monoclinic GeSi3C3Sn (Cm) by HSE06 => hole eff. mass (directional harmonic avg.) 0.316 m_e
rhombohedral HgAsP (R3m) by r²SCAN => hole eff. mass (directional harmonic avg.) 0.389 m_e, Voigt–Reuss–Hill shear modulus 13.18 GPa, Young's modulus E in the Hill approximation 33.53 GPa, Poisson's ratio (Voigt–Reuss–Hill average) 0.272